H-terminated Si(100)-(2×1), one H per surface dimer atom, bis(cyclopentadienyl)dihydridomolybdenum adsorbed, 1.18 nm² cell, gas at 10 Pa
functional: transition-state theory on rev-vdW-DF2//r2SCAN+rVV10
remark: not checked against measurements
log₁₀ of the equilibrium fractional surface coverage of the undissociated molecule at 250 °C, reactions excluded: -9.2

Ru(0001) with adsorbed HfCl4 and no other surface species or termination layer, coverage 0.99 per nm², intact
functional: r2SCAN+rVV10
remark: this method missed its lab check
adsorption energy (negative if bound): -2.91 eV

rock-salt MgO, point defect Zr_Mg, in its lowest form at each charge
functional: HSE06 hybrid DFT
remark: the supercell may bias an open shell's anisotropy; not checked against measurements
P_min (q = +1, EF at VBM), lowest principal value of the elastic dipole tensor Pij (P > 0 for expansion): 7.7 eV
second-largest principal value of the elastic dipole tensor Pij at q = +1 with the Fermi level at the valence band edge (positive sign for expansion): 10.7 eV
largest elastic dipole eigenvalue at charge +1, Fermi energy at the valence-band maximum (positive if the lattice expands): 10.7 eV

gaseous As(O)H, name: hydridooxoarsenic
functional: ωB97M-V//ωB97X-D3(BJ)
O(2p) character of the hole left by vertical ionisation: 63 %
H(1s) character of the hole left by vertical ionisation: 16 %
As(4p) character of the hole left by vertical ionisation: 12 %
As(4s) character of the hole left by vertical ionisation: 6 %
root-mean-square orbital radius r_rms of the electron removed by vertical ionization: 1.5 Å

Pca2_1 HfO2 (001) slab in vacuum (6 cation layers), polar axis c, 1×2 cell, with 2 × (OH⁻ added on the positive face and H⁺ added on the negative face), doped with 1 Si for Hf per 52 Å² cell, dopants in the outermost cation layer at the polarization's negative face
functional: r2SCAN on r2SCAN+rVV10 geometries
remark: the same calculation in r2SCAN+rVV10 missed its lab check; includes a lasting rearrangement of the host
energy of segregation from the middle of the slab (negative if exothermic): -2.243 eV per Si

a-InGaZnO4 at a low density of 5.24 g/cm³, O atom (bonded to 3 In; 3.95 Å from the defect) at interstitial H (charge +1; as a hydroxyl; nearest metals Zn at 2.5 Å, In at 2.7 Å, Ga at 3.2 Å, Ga at 3.4 Å and Zn at 3.5 Å)
functional: LAK on r2SCAN geometries
remark: such values missed their lab check; a learned potential made the glass
¹⁷O quadrupolar coupling constant C_Q: 4.30 MHz

bare Cu(111), ordered monolayer of the alkyne C8H6 (R-C≡CH → RCC* + ½ H2, R = phenyl), 4.55 molecules per nm², 2 per cell
functional: rev-vdW-DF2
remark: this kind of calculation missed its lab check; such tilts were far too large
mean tilt angle θ of the tails relative to the surface normal: 34 deg

surface reaction OH(ads) → H(ads) + O(ads) on Ir(211)
functional: harmonic transition-state theory on rev-vdW-DF2
remark: this method missed its lab check on barriers
log10 of the forward rate coefficient in s⁻¹ at 200 °C: 4.5
log10 of the forward rate coefficient in s⁻¹ at 300 °C: 5.9
log10 of the forward rate coefficient in s⁻¹ at 400 °C: 7.0
common logarithm of the rate constant of the back reaction in s⁻¹ per site, at 300 °C and unit coverages: 2.6

S substituting for Si at the coincidence interface of tetragonal MoSi2(110) with N-terminated wurtzite AlN(000-1), one solute atom per 0.71 nm², matched at 4:9 surface cells, rotated by 0.1°, AlN strained by -2.8% and -3.1%
functional: r2SCAN meta-GGA
remark: this method missed its lab check; an idealized interface, with no sites tried inside the AlN; the conductor would break within itself first; the fracture surfaces are metastable
free-surface minus interface segregation energy per solute atom (Rice-Wang, negative = embrittling), with the solute on the MoSi2 fracture surface: -2.31 eV
ΔW_sep/A, solute on the MoSi2 fracture surface: -0.52 J m-2

perovskite-phase KNbO3, (001) film at +1% biaxial strain, space group Amm2, pseudocubic axes a ≤ b, single domain at 0 K and fixed strain
functional: DFT (PBEsol)
remark: the same calculation in r2SCAN+rVV10 missed its lab check; the cell is polar, so this may be a frozen ferroelectric's response
ΔD/(ε0 ΔE) normal to the film between E = ±1 MV/cm: 165
P(1 MV/cm) − P(0) along the film normal: 14.56 μC cm⁻²
electrostatic energy density stored at 1 MV/cm along the film normal: 5.12 J/cm³

amorphous Si3N4, surface groups: 4.3 NH2/nm² + 4.3 NH/nm², trimethoxy(phenyl)silane adsorbed, 1.16 nm² cell
functional: r2SCAN+rVV10
remark: one patch of a glass that a learned potential made; the reference surface relaxed to a lower form; the slab has a lower form
shortest adsorbate–surface O–H distance (O of the adsorbate, H of the surface): 2.16 Å
Q_Bader(adsorbate): -0.01 e

interface model of orthorhombic Hf0.5Zr0.5O2(100) on a-Al2O3, Al atom (bonded to 4 O at 1.76 to 1.83 Å; 3.3 Å from the defect's centre; 3.8 Å into the amorphous Al2O3 from the interface) at interstitial H (charge +1; 1.5 Å into the amorphous Al2O3 from the interface) in a stack
functional: HSE06 ΔSCF
remark: atoms' shifts narrowly missed their lab check; one small model of the interface; the alloy is an ordered stand-in; the frozen core made Al's shifts 12% off in test molecules
Al 2p core-electron binding energy shift (ΔCEBE), zeroed at the interior average of the amorphous Al2O3 film without the defect: 0.20 eV

GaN with 18.8% cation-site Ti doping compensated by 6.25% cation-site vacancies in the layered-hexagonal (h-BN-type) phase, layers held planar, stress-free, one quasi-random Ga36Ti9N48 cell
functional: HSE06 on r2SCAN+rVV10 geometries
remark: not checked against measurements
relative energy with respect to the wurtzite phase: 286.2 meV per formula unit

N* on W(110)
functional: rev-vdW-DF2
net adsorbate charge (Bader partitioning of the electron density): -1.29 e
work-function difference between the surface with and without the adsorbate, one adsorbate per 1.14 nm²: 0.06 eV
highest harmonic vibrational frequency of the adsorbate: 566 cm^-1

B/Ta(110) penetration TS, 1.6 B atoms/nm², between its most stable site up to 2.15 Å deep and that 2.15 to 4.3 Å deep
functional: rev-vdW-DF2
height of the boron atom over the uppermost atoms of the pristine surface: -1.69 Å
closest boron–tantalum contact distance: 2.12 Å
AIM atomic charge q_B: -1.29 e

amorphous ternary oxide containing gallium and zinc in a mole ratio of 5 to 1, Ga atom (neighbours O at 1.87, 1.89, 1.89 and 1.96 Å; H at 1.74 Å; nearest metal Ga at 2.87 Å; 1.74 Å from the defect) at an O vacancy holding one H (charge 0; as H on metal; the missing O was bonded to 3 Ga; nearest metals Ga at 1.6 Å, Ga at 1.8 Å, Ga at 2.3 Å, Ga at 3.4 Å and Ga at 3.5 Å)
functional: LAK on r2SCAN geometries
remark: a learned potential made the glass; this form is never the stable one in HSE06
Ns↑ − Ns↓ in the atom's PAW sphere: 0.010 electrons
p-orbital spin population in the atom's PAW sphere: 0.012 electrons
nd↑ − nd↓ in the atom's PAW sphere: 0.005 electrons

rock-salt SnAs (Fm-3m, #225), r2SCAN structure
functional: r2SCAN + Boltzmann transport with a constant relaxation time
remark: this method missed its lab check on Hall coefficients for a constant mean free path
ordinary low-field Hall coefficient RH at 295 K (negative for electrons): -1.97 ×10⁻¹⁰ m³/C

Ga3Pd7 (C2/m, #12), r2SCAN structure, axes b < c < a
functional: HSE06 + Boltzmann transport with a constant relaxation time
remark: the same calculation in r2SCAN missed its lab check on Hall coefficients for a constant mean free path; so anisotropic that a polycrystal's value can lie far from the mean
orientationally averaged weak-field ordinary Hall coefficient at 295 K: 0.837 ×10⁻¹⁰ m³/C

NH adsorbed on Al/Sc-terminated Al3Sc(111), 1.16 nm² cell
functional: r2SCAN+rVV10//rev-vdW-DF2
remark: not checked against measurements
average formation energy per adsorbate at a coverage of 0.9 nm⁻², relative to gas-phase NH3 and H2: -1.23 eV
average formation energy per adsorbate at a coverage of 3.4 nm⁻², relative to gas-phase NH3 and H2: -1.40 eV
average formation energy per adsorbate at a coverage of 5.2 nm⁻², relative to gas-phase NH3 and H2: -1.32 eV
average formation energy per adsorbate at a coverage of 6.9 nm⁻², relative to gas-phase NH3 and H2: -1.31 eV
average formation energy per adsorbate at a coverage of 10.3 nm⁻², relative to gas-phase NH3 and H2: -1.26 eV

gas-phase reaction TiCp2Cl2 + HF → TiCpFCl2 + CpH
functional: transition-state theory on r2SCAN-D4//PBE0-D3(BJ)
remark: not checked against measurements; the barrier from the reactants' complex may be much higher
log10 k_eff (s⁻¹) per molecule at 100 Pa co-reactant pressure and 200 °C: -7.9
log10 k_eff (s⁻¹) per molecule at 100 Pa co-reactant pressure and 300 °C: -6.1
log10 k_eff (s⁻¹) per molecule at 100 Pa co-reactant pressure and 400 °C: -4.7

La in place of Zn at the 180° domain wall on (21-30) in wurtzite ZnO, an IDB* with a kink every 2½ cells, whose step moves those kinks, charge +1, one defect per 89 Å² of wall
functional: PBEsol on r2SCAN+rVV10 geometries
remark: not checked against measurements
DW migration barrier, defect-free, same wall area: 0.482 eV

surface reaction SiCl3I* → SiCl2I* + Cl* on the Si-terminated MnP-type RhSi(011) surface (axes b < a < c)
functional: optB88-vdW//rev-vdW-DF2
remark: the same calculation in rev-vdW-DF2 missed its lab check; further bonds break past the saddle
forward activation barrier from the adsorbed reactant: 0.29 eV
saddle-point energy with respect to the gaseous reactant: -0.47 eV

anatase TiO2 with 1 Sc for Ti and 1 Sb for Ti in 8 formula units, lowest arrangement found, stress-free, space group Cm, the ideal anatase cell's axes a ≤ b
functional: DFT (PBEsol)
remark: the same calculation in PBEsol on the r2SCAN+rVV10 structure missed its lab check
ε∞,aa: 6.05
ε∞ along b: 5.94
ε∞ (E ∥ c): 5.62

rock-salt AlN doped with 16.7 at.% Sc (cation basis), stress-free, one quasi-random Al40Sc8N48 cell
functional: DFT (PBEsol)
remark: the same calculation in HSE06 missed its lab check
computed energy gap (counting any defect levels): 2.10 eV